Simulation summary

At the RPBE//r2SCAN+rVV10 level, a neutral Ge atom on Si's site in H-terminated Si(001)-(2×1) under −1.5% in-plane strain (slab model with a 2.29 nm² lateral cell) (remark: r2SCAN+rVV10 missed its lab check) shows a segregation energy from the ninth atomic layer to the top atomic layer (negative if favourable) of 0.06 eV, a segregation energy from the ninth atomic layer to the second atomic layer (negative if favourable) of -0.02 eV, a segregation energy from the ninth atomic layer to the third atomic layer (between the dimer rows) (negative if favourable) of -0.04 eV, a segregation energy from the ninth atomic layer to the third atomic layer (under a dimer row) (negative if favourable) of 0.02 eV, a segregation energy from the ninth atomic layer to the fourth atomic layer (between the dimer rows) (negative if favourable) of -0.04 eV and a segregation energy from the ninth atomic layer to the fourth atomic layer (under a dimer row) (negative if favourable) of 0.04 eV.
At the r2SCAN+rVV10 level, a neutral Sb atom on Si's site in clean Si(001)-2×1 at an in-plane strain of −1.5% (slab model with a 2.29 nm² lateral cell) (remark: this method missed its lab check; may include the trapping of the dopant's carrier) shows a segregation energy from the ninth atomic layer to the top atomic layer (negative if favourable) of -1.80 eV, a segregation energy from the ninth atomic layer to the second atomic layer (negative if favourable) of -0.48 eV, a segregation energy from the ninth atomic layer to the third atomic layer (between the dimer rows) (negative if favourable) of -0.34 eV, a segregation energy from the ninth atomic layer to the third atomic layer (under a dimer row) (negative if favourable) of -0.19 eV, a segregation energy from the ninth atomic layer to the fourth atomic layer (between the dimer rows) (negative if favourable) of -0.32 eV and a segregation energy from the ninth atomic layer to the fourth atomic layer (under a dimer row) (negative if favourable) of -0.22 eV.
At the HSE06-D3(BJ)//r2SCAN+rVV10 level, a neutral C atom on Si's site in clean Si(001)-2×1, calculated in a cell of four dimers (simulation box cross-sectional area: 1.18 nm2) (remark: r2SCAN+rVV10 missed its lab check) shows a segregation energy from the ninth atomic layer to the top atomic layer (negative if favourable) of -0.76 eV, a segregation energy from the ninth atomic layer to the third atomic layer (between the dimer rows) (negative if favourable) of 0.51 eV, a segregation energy from the ninth atomic layer to the third atomic layer (under a dimer row) (negative if favourable) of -0.59 eV, a segregation energy from the ninth atomic layer to the fourth atomic layer (between the dimer rows) (negative if favourable) of 0.42 eV, a segregation energy from the ninth atomic layer to the fourth atomic layer (under a dimer row) (negative if favourable) of -0.66 eV and a segregation energy from the ninth atomic layer to the sixth atomic layer (negative if favourable) of -0.05 eV.